{"compound": "tetragonal YRhNiB2C", "space_group": "I-4m2, tetragonal", "system": "neutral carbon self-interstitial (C_i), 30-atom cell, from the pure elements", "method": "PBEsol", "formation energy [eV]": 2.5}
{"compound": "monoclinic Pt2AuAg8 (001)", "space_group": "C2/m, monoclinic", "system": "6.1 Å film", "method": "optB88-vdW", "remark": "doubtful: it includes the strain energy of another functional's geometry", "surface energy [J/m²]": 1.5}
{"compound": "tetragonal GeSi5N8", "space_group": "I-4, tetragonal", "method": "HSE06+SOC", "theoretical widest gap near the Fermi level [eV]": 5.254, "theoretical gap between filled and empty levels [eV]": 5.254}
{"compound": "AuAlGeSe4", "space_group": "C2", "method": "r2SCAN", "remark": "doubtful", "hole mass (harmonic mean over directions) [m_e]": 1.343}
{"compound": "monoclinic Sn3Si3N8", "space_group": "C2, monoclinic", "system": "substitutional aluminum impurity at the silicon site (AlSi) (site 2 of 2), 1 in 6", "method": "B3PW91", "theoretical gap between filled and empty levels [eV]": 0.000, "net spin moment of the cell [μB]": 1, "largest spin moment on one atom [μB]": 0.141}
{"compound": "cubic Co3Sn7", "space_group": "Im-3m, cubic", "system": "neutral cobalt vacancy (VCo), 40-atom cell, Co-rich", "method": "r2SCAN", "formation energy [eV]": 1.1}
{"compound": "D019 Ti3In", "space_group": "P63/mmc", "system": "(10-10) surface, 5.1 Å film", "method": "PBEsol", "work function [eV]": 4.0}
{"compound": "triclinic SbAs3N4O4", "space_group": "P1, triclinic", "method": "r2SCAN", "shear modulus (Hill average) [GPa]": 22.45, "Young's modulus (Hill average) [GPa]": 56.43, "energy of mixing from SbNO and AsNO in the Cc structure [meV/atom]": 1.096, "Poisson's ratio (Hill average)": 0.257, "longitudinal speed of sound in a polycrystal [km/s]": 4.136, "transverse speed of sound in a polycrystal [km/s]": 2.366}
{"compound": "orthorhombic Cr2Te2BrI", "space_group": "Pmm2, orthorhombic", "system": "atomically thin sheet, 2 layers", "method": "r2SCAN+D3(BJ)", "remark": "doubtful", "work function [eV]": 5.8}
{"compound": "pyroxene-type iron metagermanate", "method": "HSE12", "magnetic moment [μB per atom]": 0.8}
{"compound": "rhombohedral In2AuCoSb2 (11-20)", "space_group": "R-3m, rhombohedral", "system": "6.7 Å film", "method": "PET-OMat-S (machine-learned potential)", "surface energy [J/m²]": 0.6}
{"compound": "tetragonal WPd8 (110)", "space_group": "I4/mmm, tetragonal", "system": "17.4 Å film", "method": "r2SCAN", "work function [eV]": 4.7}